DFT results

With r2SCAN on r2SCAN+rVV10 geometries, we obtain for the reaction Hf-O + H2O → Hf-OH + H-O of one molecule with one Hf-O bond in amorphous phase of HfO2 (one site selected for a low-lying transition state and product, d(Hf–O) = 1.92 Å, ∠Hf–O–Hf = 113°, attacked Hf with 7 O neighbors, leaving O with 2 Hf) (remark: barely checked against measurements; a learned potential made the glass; other bonds change too; probably about 0.2 eV too low, to judge by coupled cluster on molecules; the search is unsure in glasses with a metal; the attacked bond doesn't fully break) a transition-state energy (relative to the free gas and the empty glass) of -0.82 eV and an activation barrier (from the molecule's lowest state beside the bond) of 0.21 eV.
Calculations on the reaction MoCl5 → MoCl4* + Cl* at a full inhibitor layer of bis(dimethylamino)dimethylsilane (bound by SiMe2(NMe2)2 + H* → SiC4H12N* + C2H7N; 1.8 per nm²), less one molecule per cell, on OH-terminated amorphous Al2O3 (7.2 OH nm⁻²) (lateral cell area: 1.11 nm²) with HSE06-D3(BJ)//r2SCAN+rVV10 (remark: not checked against measurements; its electronic state is in doubt; one patch of a glass that a learned potential made; the slab has a lower form) yield a transition-state energy (relative to the separated reactants) of -1.07 eV, an activation barrier (from the adsorbed state) of 0.72 eV and a shift of the transition-state energy by the inhibitor (inhibited less uninhibited surface, each at its best site) of 0.89 eV.
With rev-vdW-DF2//r2SCAN+rVV10, we obtain for the reaction Hf(NO3)4 → HfN4O12* (with its ring open) at a full inhibitor layer of aniline (bound by aniline → C6H6N* + ½ H2; 5.4 per nm²), less one molecule per cell, on pristine Cu(111) (lateral cell area: 1.48 nm²) (remark: not checked against measurements; from a constrained structure, not a true saddle; the top may be a constrained point on the way into the layer) a transition-state energy (relative to the separated reactants) of 1.67 eV.
Calculations on the reaction RuO4 → RuO4* (in which the surface's Si-N bond parts) at a full inhibitor layer of benzotriazole (bound by benzotriazole + NH2* → C6H4N3* + NH3; 3.4 per nm²) on non-crystalline Si3N4 with 4.3 surface NH2 and 4.3 surface NH per square nanometer (lateral cell area: 1.16 nm²) with HSE06-D3(BJ)//r2SCAN+rVV10 (remark: not checked against measurements; a structure isn't fully relaxed; from a constrained structure, not a true saddle; its edge-sharing tetrahedra may be unusually reactive; one patch of a glass that a learned potential made; the slab has a lower form) yield a transition-state energy (relative to the separated reactants) of 2.22 eV, an activation barrier (from the adsorbed state) of 2.87 eV and a shift of the transition-state energy by the inhibitor (inhibited less uninhibited surface, each at its best site) of 1.67 eV.
Calculations on the reaction [C5H14NSi]* + Hf(NEtMe)4 → NEtMe* + [C5H14NSi]Hf(NEtMe)3* (Hf(NEtMe)4 = tetrakis(ethylmethylamido)hafnium) at a full inhibitor layer of (dimethylamino)trimethylsilane (bound by SiMe3(NMe2) → SiC5H14N* + ½ H2; 2.0 per nm²) on pristine W(110) (lateral cell area: 1.48 nm²) with optB88-vdW//r2SCAN+rVV10 (remark: not checked against measurements; from a constrained structure, not a true saddle) yield a transition-state energy (relative to the separated reactants) of 1.55 eV.
Calculations on the reaction [C5H9O2]* + Mo(CO)6 → [C5H9O2]Mo(CO)5* + CO at a full inhibitor layer of pivalic acid (bound by tBuCOOH + OH* → C5H9O2* + H2O; 2.8 per nm²), less one molecule per cell, on OH-terminated amorphous SiO2 (4.1 OH nm⁻²) (lateral cell area: 1.45 nm²) with rev-vdW-DF2//r2SCAN+rVV10 (remark: not checked against measurements; an unconfirmed saddle; one patch of a glass that a learned potential made; the slab has a lower form) yield a transition-state energy (relative to the separated reactants) of 0.77 eV and an activation barrier (from the adsorbed state) of 1.35 eV.
With r2SCAN+rVV10, we obtain for the reaction Ru(dmbd)(CO)3 → Ru(dmbd)(CO)2* + CO* (Ru(dmbd)(CO)3 = tricarbonyl(2,3-dimethylbutadiene)ruthenium) at a full inhibitor layer of acetic acid (bound by AcOH → C2H3O2* + ½ H2; 7.6 per nm²), less one molecule per cell, on pristine Ru(0001) (lateral cell area: 1.57 nm²) (remark: not checked against measurements; a higher saddle may lie on the way; from a constrained structure, not a true saddle; the inhibitors move aside, over an unknown barrier) a transition-state energy (relative to the separated reactants) of 1.36 eV and an activation barrier (from the adsorbed state) of 1.90 eV.
With rev-vdW-DF2//r2SCAN+rVV10, we obtain for the reaction MoOF4 → MoOF3* + F* at a full inhibitor layer of (dimethylamino)trimethylsilane (bound by SiMe3(NMe2) → SiC5H14N* + ½ H2; 2.0 per nm²) on pristine Mo(110) (lateral cell area: 1.54 nm²) (remark: not checked against measurements; the inhibitors move aside, over an unknown barrier) a transition-state energy (relative to the separated reactants) of -2.92 eV, an activation barrier (from the adsorbed state) of 0.04 eV and a reaction energy (from the separated reactants to the adsorbed products) of -3.03 eV.